Computed values

## an isolated pair of neutral Cl and Nb atoms, lowest electronic state found, relative to the separate atoms
scalar-relativistic ωB97M-V results
remark: not checked against measurements
interaction energy at a separation of 0.6 Å: 742.9 eV
interaction energy at a separation of 0.7 Å: 460.4 eV
interaction energy at a separation of 0.8 Å: 293.1 eV
interaction energy at a separation of 0.9 Å: 186.7 eV
interaction energy at a separation of 1 Å: 118.5 eV
interaction energy at a separation of 1.1 Å: 76.59 eV

## In2O3 (amorphous), nearest metal to an H on metal at an O vacancy holding two H (charge 0)
LAK ΔSCF on r2SCAN geometries results
remark: not checked against measurements; a learned potential made the glass; some sites aren't minima in HSE06; some sites include a lasting rearrangement of the glass
average In 3d binding energy shift for 8 sites occupied by In, with respect to the In average in the defect-free film: 0.20 eV
In 3d BE shift vs. the defect-free film's In mean (lowest of 8 In sites): -0.32 eV
highest indium 3d binding-energy shift among the 8 sites occupied by indium, with that element's mean in the defect-free film taken as zero: 0.57 eV
1σ scatter in ΔEB(In 3d) over 8 sites where the atom is In: 0.29 eV

## unsupported (001) nanosheet comprising 6 cationic layers of m-HfO2 (P21/c), after adsorption of 2 HF per 26 Å² on each of the two surfaces
HSE06 on r2SCAN+rVV10 geometries results
remark: not checked against measurements; sensitive to the arrangement of H; the k-mesh can miss a band edge
depth of the bulk conduction band minimum below the higher of the two surface vacuum levels: 3.06 eV
electron affinity χ of the lower-E_vac face, referenced to the bulk conduction band minimum: 2.46 eV

## SiI2 adsorbed on Si-terminated Mo5Si3(110)
r2SCAN+rVV10//rev-vdW-DF2 results
remark: the same calculation in rev-vdW-DF2 missed its lab check on binding energies
G_ads (harmonic), 10 Pa, 200 °C: -1.75 eV
G_ads (harmonic), 10 Pa, 300 °C: -1.48 eV
G_ads (harmonic), 10 Pa, 400 °C: -1.21 eV

## uncovered (111) face of iridium, S atom (bonded to 4 F, and to Ir of the surface) of intact adsorbed SF4, adsorption density 0.98 nm⁻²
RPBE ΔSCF on r2SCAN+rVV10 geometries results
remark: not checked against measurements; at best metastable, as a reacted form is lower
work-function-corrected S 2p3/2 binding energy shift vs. S with 4 bonded F neighbours in SF4 vapour (Φ of the adsorbate-free surface added): -3.50 eV

## gaseous BH(NEt2), name: (diethylamido)hydridoboron
ωB97X-D3(BJ) results
net atomic charge of boron in the Hirshfeld scheme: 0.02 e
Hirshfeld partial charge on the terminal hydrogen bound to the central boron: -0.06 e
total Hirshfeld charge of the N(C2H5)2 fragment: 0.04 e
Hirshfeld spin population on the B atom: 0.80
Hirshfeld spin density on the terminal H of the central B atom: 0.07
Hirshfeld spin on the diethylamide ligand: 0.13

## Ru(0001) with adsorbed Ru(PF2)2
rev-vdW-DF2 results
remark: this method missed its lab check
ΔEf [Ru(s), HF(g), PH3(g), H2(g) reference]: -4.44 eV

## amorphous SiO2 with 4.1 OH per nm², etch step (*O)SiCl3 + HF(g) → *OH + SiCl3F(g) (HF breaking the last Si-O back bond; once the site has reacted with 2 HCl), at the Si that starts bonded to O at 1.61, Cl at 2.01, Cl at 2.03 and Cl at 2.04 Å, whose 1.61 Å bond breaks, 1.45 nm² cell
HSE06-D3(BJ)//r2SCAN+rVV10 results
remark: one patch of a glass that a learned potential made; one site of one small amorphous model; the surface is metastable, as it has a lower form
computed band gap of the thin slab before the reaction step, including surface states: 7.50 eV
energy of the highest occupied state of the initial slab, referenced to vacuum: -9.00 eV
lowest unoccupied level of the slab relative to the vacuum level before reaction: -1.50 eV
computed band gap Eg of the thin slab after reaction (surface states included, any gas-phase product removed): 7.32 eV
slab HOMO energy vs. vacuum after reaction, with any gas-phase product removed: -8.92 eV
slab LUMO energy vs. vacuum after reaction, with any gas-phase product removed: -1.60 eV